amorphous SiO₂ with 4.1 OH groups/nm², Si atom (in a molecule with no bond to the surface; bonded to 3 Cl and Si; one of 2 alike) of intact adsorbed Si2Cl6, coverage 0.69 per nm² by PBEsol ΔSCF on r2SCAN+rVV10 geometries (remark: not checked against measurements; one small patch, and a learned potential made the glass; the surface is metastable, as it has a lower form) → Si 2p3/2 core-level shift with respect to Si bound to 3 Cl and another Si in gaseous Si₂Cl₆ -0.60 eV
O(2×2)/Ru(0001) surface with hcp-site O at 1/4 ML coverage, Si atom (bonded to 2 H and 2 Cl) of intact adsorbed SiH2Cl2, coverage 0.99 per nm² by r2SCAN ΔSCF on r2SCAN+rVV10 geometries (remark: not checked against measurements; at best metastable, as a reacted form is lower) → Si 2p3/2 core-level shift (CLS) referenced to Si with 2 H and 2 Cl neighbors in the free SiH₂Cl₂ molecule, with the adsorbate-free substrate's work function added -1.64 eV, Si 2p3/2 initial-state CLS (vs. Si bonded to 2 H and 2 Cl in gas-phase SiH₂Cl₂, adsorbate-free surface work function added) 0.69 eV, final-state (screening) part of the Si 2p3/2 shift (relative to Si bonded to 2 H and 2 Cl in gaseous SiH2Cl2, after adding the adsorbate-free surface's work function) -2.33 eV
bare α-Al2O3(0001), Si atom (in C3H9OSi; bonded to O and 2 C, and to O of the surface) of reacted SiMe3(OMe) (split into C3H9OSi (on Al and O) and CH3 (on Al)), coverage 0.73 per nm² by HSE06 ΔSCF on r2SCAN+rVV10 geometries (remark: not checked against measurements; other products may be lower) → core-level Si 2p3/2 binding-energy shift (relative to Si bonded to O and 3 C in gaseous SiMe3(OMe)) 0.93 eV
clean (111) surface of iridium, Si atom (in ClSi; bonded to Cl, and to 3 Ir of the surface) of reacted SiH3Cl (split into ClSi (on Ir) and 3 × H (on Ir)), coverage 0.98 per nm² by RPBE ΔSCF on r2SCAN+rVV10 geometries (remark: not checked against measurements; other products may be lower) → vacuum-referenced Si 2p3/2 BE shift (adsorbate-free substrate's work function added) from the gas-phase SiH₃Cl value for Si with bonds to 3 H and Cl -2.27 eV